DFT results

Q: What does SG4 give for a $\mathrm{Si_{C}}$ center in Y$_{2}$CN$_{2}$O$_{2}$ in P6$_{3}$/mmc (1 in 6)?
A: The substitution energy is 1.94 eV.

Q: What does HSE06 give for a $\mathrm{Mn_{Ni}}$ center in NiSc$_{2}$La in P4/mmm (1 in 8)?
A: The substitution energy is 2.61 eV.

Q: What does MACE-MPA-0 (machine-learned potential) give for a $\mathrm{B_{C}}$ center (next to 3 Nb and 3 Ta) in TaNb$_{2}$VC$_{4}$ in R$\bar{3}$m (1 in 16)?
A: The substitution energy is -0.10 eV.

Q: What does PBEsol give for a $\mathrm{Sr_{Ba}}$ center (6-fold site) in Ba$_{2}$Ca$_{2}$PBiO in I4mm (1 in 10)?
A: The substitution energy is -0.03 eV.

Task: estimate the AM05 result for a $\mathrm{I_{Se}}$ center (site 2 of 5) in Zn$_{3}$Cd$_{3}$Se$_{5}$Te in P3m1 (1 in 15) (remark: doubtful: it includes the strain energy of another functional's geometry).
Answer: substitution energy 1.29 eV

Q: What does r2SCAN give for a $\mathrm{Mo_{Ta}}$ center (site 2 of 2) in ordered Ta$_{0.5}$Nb$_{0.5}$P in C2 (1 in 9)?
A: The substitution energy is 0.66 eV.

Q: What does HSE06 give for Nb substituting for Si (site 2 of 4) in SiO2 in P1 (1 in 16) (remark: doubtful: it includes the strain energy of another functional's geometry)?
A: The substitution energy is 2.46 eV.

Q: What does PBEsol give for Ge substituting for As in Cu5SnAs in P4/mmm (1 in 4)?
A: The substitution energy is 0.05 eV.

Task: estimate the r²SCAN+rVV10 result for Se substituting for Cl (site 1 of 2) in Na2PbMnCl6 in R3 (1 in 24) (remark: doubtful: it includes the strain energy of another functional's geometry).
Answer: substitution energy 2.78 eV

Task: estimate the HSE06 result for As substituting for Pd in MoSi2-type Ti2Pd in I4/mmm (1 in 9) (remark: doubtful: it includes the strain energy of another functional's geometry).
Answer: substitution energy -0.29 eV

Q: What does MACE-MPA-0 (machine-learned potential) give for a $\mathrm{Co_{Pd}}$ center (next to 4 Pd and 8 V) in Pd$_{3}$V$_{2}$ in I4/mmm (1 in 15)?
A: The substitution energy is 0.17 eV.

Task: estimate the AM05 result for Pt substituting for Ni in Sc3NiAu2 in P4/mmm (1 in 4) (remark: doubtful: it includes the strain energy of another functional's geometry).
Answer: substitution energy -1.49 eV